## tetragonal TiTaRuCo intermetallic (space group No. 99), (110) face, 4.3 Å film
DFT (PBEsol) results
calculated band gap: 0.00 eV